First-principles data

[r2SCAN on HSE06 geometries] cubic diamond (C), Be_C–N_C complex, charge +1, spin 1, about C3v symmetry, nucleus: C with 4 C at 1.54 Å, 3.8 Å from the atom with the most spin, mean of 6 alike (remark: in a test radical the isotropic part was over 25% off the all-electron value): carbon-13 contact hyperfine coupling = 1.23 MHz, axial component b of the carbon-13 hyperfine tensor (A∥ = a + 2b) = 0.87 MHz